DFT results

Cu migration by the vacancy mechanism in OsAl (Pm-3m) (on Os's site, paired with a vacancy of Os, rich limits set by the pure elements or spontaneous vacancies, ignoring other compounds) was studied in r²SCAN (remark: this method missed its lab check; an upper bound; diffusion in real samples may be far faster), where its activation energy of diffusion with equilibrium vacancies (Os-rich) equals 4.28 eV and its activation energy of diffusion with equilibrium vacancies (Al-rich) equals 3.39 eV.
Within r²SCAN, an O atom (bonded to 1 Ga and 3 Zn; to 1 Ga and 2 Zn without the defect; 3.43 Å from the defect) at an O vacancy (charge 0; the missing O was bonded to 4 Zn; nearest metals Zn at 1.7 Å, Zn at 1.8 Å, Zn at 2.0 Å, Zn at 3.1 Å and Zn at 3.3 Å) in non-crystalline Ga-Zn oxide of metal composition Ga:Zn = 1:2 (remark: not checked against measurements; a learned potential made the glass; with the core hole its sign may differ) is found to have an initial-state O 1s binding-energy shift (relative to its element's mean in the defect-free film) of -0.41 eV and an initial-state O 1s binding-energy shift (relative to the same atom without the defect) of 0.14 eV.